Computed values

Th$_{4}$C$_{3}$Sb (R$\bar{3}$m, No. 166), spin-orbit: if heavy by Ziman's formula (on r2SCAN's electron-phonon coupling, with PBEsol's spin-orbit correction) -> rise of the phonon-limited resistivity with temperature at 300 K in r2SCAN, with any correction for spin-orbit coupling 0.385 % per K
HfZrAl5Si (Imm2) by Ziman's formula (on r2SCAN's electron-phonon coupling, with PBEsol's spin-orbit correction) -> rise of the phonon-limited resistivity with temperature at 300 K in r2SCAN, with any correction for spin-orbit coupling 0.394 % per K
Fe4Co3IrAl5Si3 (R3m), spin-orbit: if heavy by Ziman's formula (on r2SCAN's electron-phonon coupling, with PBEsol's spin-orbit correction) -> rise of the phonon-limited resistivity with temperature at 300 K in r2SCAN, with any correction for spin-orbit coupling 0.449 % per K
Zr$_{4}$Mo$_{3}$Re$_{3}$Tc$_{2}$ (P4/mmm, No. 123) by Ziman's formula (on r2SCAN's electron-phonon coupling, with PBEsol's spin-orbit correction) -> rise of the phonon-limited resistivity with temperature at 300 K in r2SCAN, with any correction for spin-orbit coupling 0.368 % per K
PdPtBe$_{2}$ (P4/mmm, No. 123), spin-orbit: if heavy by Ziman's formula (on r2SCAN's electron-phonon coupling, with PBEsol's spin-orbit correction) -> rise of the phonon-limited resistivity with temperature at 300 K in r2SCAN, with any correction for spin-orbit coupling 0.396 % per K
Mg$_{8}$GeSb (P4mm, No. 99), spin-orbit: if heavy by Ziman's formula (on r2SCAN's electron-phonon coupling, with PBEsol's spin-orbit correction) -> rise of the phonon-limited resistivity with temperature at 300 K in r2SCAN, with any correction for spin-orbit coupling 0.368 % per K
Ta$_{3}$C$_{2}$N (P6$_{3}$/mmc, No. 194), spin-orbit: if heavy by Ziman's formula (on r2SCAN's electron-phonon coupling, with PBEsol's spin-orbit correction) -> rise of the phonon-limited resistivity with temperature at 300 K in r2SCAN, with any correction for spin-orbit coupling 0.436 % per K
HfSiTe (I4/mmm, No. 139), spin-orbit: if heavy by Ziman's formula (on r2SCAN's electron-phonon coupling, with PBEsol's spin-orbit correction) -> rise of the phonon-limited resistivity with temperature at 300 K in r2SCAN, with any correction for spin-orbit coupling 0.384 % per K
HfTe$_{4}$ (P4/mcc, No. 124) by Ziman's formula (on r2SCAN's electron-phonon coupling, with PBEsol's spin-orbit correction) -> rise of the phonon-limited resistivity with temperature at 300 K in r2SCAN, with any correction for spin-orbit coupling 0.344 % per K
K$_{5}$Li$_{2}$Sr$_{2}$Te$_{3}$ (P$\bar{3}$m1, No. 164), spin-orbit: if heavy by Ziman's formula (on r2SCAN's electron-phonon coupling, with PBEsol's spin-orbit correction) -> rise of the phonon-limited resistivity with temperature at 300 K in r2SCAN, with any correction for spin-orbit coupling 0.350 % per K
Ni$_{2}$IrSn$_{4}$ (R$\bar{3}$m, No. 166), spin-orbit: if heavy by Ziman's formula (on r2SCAN's electron-phonon coupling, with PBEsol's spin-orbit correction) -> rise of the phonon-limited resistivity with temperature at 300 K in r2SCAN, with any correction for spin-orbit coupling 0.352 % per K
Lu$_{3}$HfN$_{4}$ (Pm$\bar{3}$m, No. 221), spin-orbit: if heavy by Ziman's formula (on r2SCAN's electron-phonon coupling, with PBEsol's spin-orbit correction) -> rise of the phonon-limited resistivity with temperature at 300 K in r2SCAN, with any correction for spin-orbit coupling 0.440 % per K